Computed values

- c-BN, Mg-for-B substitution (Mg_B), charge +1, spin 1, about C3v symmetry, nucleus: B with 4 N at 1.55 to 1.57 Å, 2.76 Å from the atom with the most spin, mean of 6 alike: r2SCAN on HSE06 geometries (remark: probably depends on the cell's size) ¹¹B quadrupolar coupling constant C_Q -0.08 MHz, net unpaired spin inside the atomic Voronoi polyhedron -0.002 electrons
- amorphous indium zinc oxide (In:Zn = 2:1 in atomic ratio) with interstitial oxygen, at a site where it rests at charge 0 as a peroxide ion, with O bonded to In at 2.16 Å, In at 2.36 Å, In at 2.43 Å, In at 2.57 Å, and O bonded to In at 2.20 Å, In at 2.31 Å: r2SCAN (remark: a learned potential made the glass; not checked against measurements, and a related check on crystals missed; the RPA puts such levels lower in energy; one site in one model; includes a lasting rearrangement of the glass) (0/−2) thermodynamic transition level below the conduction band edge 0.52 eV
- SiC (space group F-43m, #216), one-dimensional strain normal to (111), laterally clamped: r2SCAN elastic strain energy per atom under a tensile strain of 16.5% 346.6 meV/atom, elastic strain energy per atom under a tensile strain of 18% 391.0 meV/atom
- CuCl (110) surface, reaction Cu* + en(g) → Cu(en)* (en = ethylenediamine) at a top Cu atom (originally bonded to 3 Cl), 1.60 nm² supercell: RPBE//r2SCAN+rVV10 (remark: not checked against measurements; the whole slab distorted, so it may not be the real surface) ligand uptake energy (negative = exothermic) -0.93 eV
- GaN(0001) carrying 3 Cl per 4 outermost Ga, recoil ejection of Ga from the surface, surface-normal outward recoil, Ga with 3 Ga-N / 2 Ga-Cl bonds to the surface, 2.12 Å below the topmost atom, lateral cell 1.05 nm², 0 K: r2SCAN molecular dynamics (remark: not checked against measurements; may be off, as the trajectory didn't conserve energy well; it passes close to another atom; from the kinematics of one elastic head-on hit from behind, so not a sputtering threshold) minimum He ion energy needed to transfer the threshold recoil energy 33.8 eV, minimum Ne ion energy needed to transfer the threshold recoil energy 9.98 eV, minimum Ar ion energy needed to transfer the threshold recoil energy 7.50 eV, minimum Kr ion energy needed to transfer the threshold recoil energy 7.01 eV, minimum Xe ion energy needed to transfer the threshold recoil energy 7.67 eV, electron beam energy at the knock-on threshold 187 keV
- non-crystalline In–Ga–Zn oxide with [In]:[Ga]:[Zn] = 1:2:1, O atom (bonded to 2 Ga and 1 Zn; 2.77 Å from the defect) at interstitial H (charge -1; as a hydroxyl; nearest metals Zn at 2.3 Å, Ga at 2.6 Å, In at 2.7 Å, In at 2.7 Å and In at 2.8 Å): r2SCAN (remark: not checked against measurements; a learned potential made the glass; metals trap two of the electrons, and in HSE06 such forms are almost never as stable as charge +1; includes a lasting rearrangement of the glass; without the cell's charged background, about 0.2 eV higher per unit of positive charge; with the core hole its sign may differ) O 1s BE shift (initial state only) vs. mean O BE of the defect-free film 0.17 eV, defect-induced initial-state shift in the O 1s binding energy of the same atom 0.29 eV
- amorphous InGaZnO4 generated with a cooling rate of 3 K/ps, O atom (bonded to 2 In, 1 Ga and 1 Zn; 2.73 Å from the defect) at an O vacancy holding two H (charge +2; as one H on metal and a hydroxyl; the missing O was bonded to 2 In and 2 Zn; nearest metals In at 2.1 Å, In at 2.1 Å, Zn at 2.2 Å, Zn at 2.5 Å and Ga at 3.4 Å): r2SCAN (remark: not checked against measurements; a learned potential made the glass; without the cell's charged background, about 0.2 eV higher per unit of positive charge; with the core hole its sign may differ) O 1s BE shift (initial state only) vs. mean O BE of the defect-free film 0.38 eV, defect-induced initial-state shift in the O 1s binding energy of the same atom 0.22 eV
- clean InN(0001) 2x2, In adatom model, reaction B(C2H5)3(g) → B(C2H5)2* + C2H5* (dissociative adsorption; B(C2H5)2 goes to the In adatom and C2H5 to the In rest atom) at an adatom and the nearest rest atom (bare In and bare In), 1.30 nm² supercell: RPBE//r2SCAN+rVV10 (remark: not checked against measurements; its electronic state is in doubt) overall reaction energy, from the separated reactants to the product 1.26 eV